compound & symmetry & system & theory & remark & result \\
\hline
single Cd atom on suspended single-layer InSe with one V_Se in the top face & - & - & r²SCAN+rVV10 & not checked against measurements & through-sheet diffusion barrier from above, starting at the landing site 1.24 eV; ΔE‡ for upward passage through the sheet, relative to the landing site on the lower face 1.08 eV \\
hexagonal Ta2AlC & P63/mmc, no. 194 & point defect Ca_Ta & optB86b-vdW on r²SCAN geometries & not checked against measurements & solution energy of Ca relative to bulk Ca and bulk Ta 1.76 eV \\
gaseous FeI2 & - & name: iron diiodide & binary-encounter-Bethe (BEB) theory on G0W0 levels//ωB97X-D3(BJ) & not checked against measurements & Maxwellian electron-impact ionization rate coefficient at T_e = 2 eV 7.3e-16 m³/s; Maxwellian electron-impact ionization rate coefficient at T_e = 3 eV 5.3e-15 m³/s; Maxwellian electron-impact ionization rate coefficient at T_e = 5 eV 3e-14 m³/s; Maxwellian electron-impact ionization rate coefficient at T_e = 10 eV 1.3e-13 m³/s \\
amorphous InZnO_x (In/Zn = 2/1) & - & Zn atom (bonded to 4 O; 3.92 Å from the defect) at an O vacancy holding one H (charge -1; as H on metal; the missing O was bonded to 2 In and 1 Zn; nearest metals In at 1.4 Å, In at 2.0 Å, Zn at 3.1 Å, Zn at 3.2 Å and In at 3.7 Å) & LAK on r²SCAN geometries & such values missed their lab check; a learned potential made the glass; metals trap two of the electrons, and in HSE06 such forms are almost never as stable as charge +1; includes a lasting rearrangement of the glass & ⁶⁷Zn NMR quadrupolar coupling parameter C_Q -19.4 MHz \\
surface reaction of acac ligands with adsorbed H2O to adsorbed Hacac and OH on Cu(111) & - & Hacac: acetylacetone (enol), acac: acetylacetonate & RPBE//rev-vdW-DF2 & not checked against measurements & energy change of the surface reaction, each species adsorbed on its own -0.10 eV \\
amorphous InGaO_x (In/Ga = 2/1) & - & In atom (bonded to 6 O; 3.59 Å from the defect) at interstitial H (charge +1; as a hydroxyl; nearest metals In at 2.6 Å, In at 2.8 Å, In at 2.8 Å, Ga at 3.3 Å and In at 3.6 Å) & HSE06 on r²SCAN geometries & such values missed their lab check, which had only other elements; a learned potential made the glass & indium-115 quadrupolar coupling C_Q 162 MHz \\
wurtzite AlN & P63mc, no. 186 & C_N-C_N associate, charge +1, spin 1/2, about Cs symmetry, nucleus: Al with 2 N at 1.82 Å and 2 C at 1.87 to 1.97 Å, 1.87 Å from the atom with the most spin & HSE06 & this charge is never the stable one; the isotropic part lacks core polarization & ²⁷Al Fermi contact coupling A_iso -13.1 MHz; ²⁷Al anisotropic hyperfine constant b (A∥ = a + 2b) -0.87 MHz \\
Co in place of Al at the coincident-lattice interface between the Al-terminated (001) face of θ-CuAl2 and the N-terminated (0001) face of WC-type TaN & - & solute coverage 1 atom per 1.08 nm², 3:15 coincidence cell, 15° rotation, TaN strained 0.1% and -3.7% & RPBE & the same calculation in r2SCAN missed its lab check; an idealized interface, with no sites tried inside the TaN; may depend strongly on the coverage; the conductor would break within itself first; the fracture surfaces are metastable & ΔW_sep per solute atom (Rice-Wang), solute on the CuAl2 fracture surface, negative for embrittlement -0.65 eV \\
diamond-cubic Ge & Fd-3m, no. 227 & V_Ge-Sb_Ge associate, at the measured lattice, charge 0, spin 1/2, about Cs symmetry, nucleus: Ge with 3 Ge at 2.45 Å and 1 Sb at 2.66 Å, 6.06 Å from the atom with the most spin & HSE06 & the isotropic part lacks core polarization & ⁷³Ge A-tensor principal component with the smallest absolute value -12.0 MHz; ⁷³Ge hyperfine principal value A_2 (ordered by magnitude) -12.2 MHz; principal component of A(⁷³Ge) with the largest absolute value -17.1 MHz \\
MgZn7Se8 & F-43m & Cu on Zn's site, an ordered alloy, on the 4b site with 4 Se neighbours at a mean 2.47 Å, in the growth that favours it most, with chemical potentials relative to the elements of -0.37 eV for Cu and -1.67 eV for Zn & r²SCAN with HSE06 band edges + a polaron self-interaction correction & not checked against measurements & formation energy (charge 0, Fermi level at VBM) 0.32 eV \\
amorphous HfO2 with 6.7 OH per nm² & - & F atom (bonded to S; F-S 1.66 Å) of intact adsorbed SF4, coverage 0.84 per nm² & HSE06 ΔSCF on r²SCAN+rVV10 geometries & its lab check passed, but had no case like this; one small patch, and a learned potential made the glass & E_B(F 1s) (adsorbate-free surface E_vac = 0, calibrated to one experimental line) 691.61 eV \\
interfacial Mg at coincident Cu(111)/3C-SiC(-1-1-1) (C-terminated) & - & solute on an Cu site, 0.7 Å from the interface, 0.72 nm²/solute, 13:9 matched surface cells, rotated 13.9°, SiC strained by -1.4%/-1.4% & r2SCAN & not checked against measurements; an idealized interface, with no sites tried inside the SiC & E_seg relative to a substitutional site in bulk Cu (negative if bound) -0.69 eV \\
bare Ir(111) surface & - & band of the symmetric N-C stretch of CH3 bonded to N (one mode per cell) at the reacting site before the step SiMe3* → SiMe2* + Me* (earlier: SiMe3(NMe2) dissociates at its bond to NMe2), 1.0 nm² per periodic cell & rev-vdW-DF2 & not checked against measurements & integrated IR absorption intensity per cell, polarised along the surface normal 3.4 km/mol \\
reaction Ti(N(CH3)2)2Cl2(g) + 1/2 [AlCl3]2(g) + 5/2 H2(g) → TiAl(s) + HN(CH3)2(g) + CH3NCH2(g) + 5 HCl(g) & - & - & ωB97M-V with measured sublimation enthalpies and rev-vdW-DF2's formation energy of the solid & this method missed its lab check & enthalpy change of the reaction at 298 K 6.92 eV \\
trigonal Cu2Al3 & P-3m1, no. 164 & free-standing 1.22 nm diameter [0001] nanowire, 40 atoms/cell, cell formula Al24Cu16 & r2SCAN & this method missed its lab check on elements' work functions & work function Φ 4.50 eV \\
the reaction SiH2Cl2* → SiHCl2* + H* on Ni-terminated δ-Ni2Si(100) (axes b < a < c) precovered with 22.9 Ni per nm² & - & 1.05 nm² cell & r²SCAN+rVV10//rev-vdW-DF2 & the same calculation in rev-vdW-DF2 missed its lab check on clean surfaces' barriers; may include the slab's own magnetism; the saddle is mainly another motion than the bond's breaking; it binds differently on the clean surface & transition-state destabilisation relative to the clean surface, both energies referenced to the gas (positive = less stable) 1.02 eV \\